Simulation summary

C18H12Br4 (P-1, #2) / rVV10 (remark: doubtful) / electron effective mass 0.62 m0
Mn2SeTe (P3m1, #156), fixed Cd2SeTe cell / HISS / K0 36 GPa
MnCoB2 (Pmc21, #26) / DFT (PBEsol) / atomic volume 8 A^3/atom
PdIn2F5 (P4/mmm), +1% biaxial strain in the (001) plane / AM05 / density of electronic states g(E) within roughly 0.2 eV on either side of the Fermi level 0.066 states/eV per atom